Computed values

We ran r2SCAN+rVV10 on the reaction B-N + HF → B-F + H-N of one molecule with one B-N bond in SiBCN glass (H atomic fraction 8%, model stoichiometry Si28B24N54C8H10) (at one 1.43 Å bond picked as typical, with the attacked B bonded to 3 N, and the leaving N to 3 B at angles of 111° and 123° to the bond, at the transition state) (remark: the glass is a bond-switching model; the attacked bond doesn't fully break) and found that its atoms-in-molecules (AIM) charge on the B undergoing attack is 2.29 e, its q_Bader(leaving N) is -2.17 e, its q_Bader(F of the molecule) is -0.77 e and its AIM charge on the hydrogen atom being transferred is 0.60 e.